Calculated properties

1. monoclinic B4CuO10Y2 (P21/c): r2SCAN+U other spins edge below the valence band top 0.11 eV, other spins edge above the conduction band bottom 3.25 eV
2. monoclinic CLiO4V (P21/c): r2SCAN+U other spins edge below the valence band top 1.60 eV, other spins edge above the conduction band bottom 1.17 eV
3. bastnäsite (CCeFO3): r2SCAN+U other spins edge below the valence band top 1.92 eV, other spins edge above the conduction band bottom 0.83 eV
4. C10H10Cu3N4O12 (P21/c): r2SCAN+rVV10 other spins edge below the valence band top 0.18 eV, other spins edge above the conduction band bottom 0.36 eV
5. triclinic C16H20MnN10O4S2 (P-1): r2SCAN+rVV10 other spins edge below the valence band top 1.18 eV, other spins edge above the conduction band bottom 0.02 eV
6. orthorhombic CaMn2O9P2 (Pnma): r2SCAN+U other spins edge below the valence band top 1.29 eV, other spins edge above the conduction band bottom 2.54 eV
7. monoclinic AsMnO4 (P21/c): r2SCAN+U other spins edge below the valence band top 0.96 eV, other spins edge above the conduction band bottom 1.76 eV
8. triclinic MnNpO5Sr (P-1): r2SCAN+U other spins edge below the valence band top 1.52 eV, other spins edge above the conduction band bottom 0.56 eV
9. monoclinic NpO6PuSr2 (P21/c): r2SCAN+U other spins edge below the valence band top 1.81 eV, other spins edge above the conduction band bottom 1.12 eV
10. monoclinic F6K3V (C2/m): r2SCAN+U other spins edge below the valence band top 3.60 eV, other spins edge above the conduction band bottom 1.25 eV
11. monoclinic CrRb3Se6Y2 (C2/m): r2SCAN+rVV10 other spins edge below the valence band top 0.05 eV, other spins edge above the conduction band bottom 0.55 eV
12. monoclinic B4CuO10Tm2 (P21/c): r2SCAN+U other spins edge below the valence band top 0.12 eV, other spins edge above the conduction band bottom 3.39 eV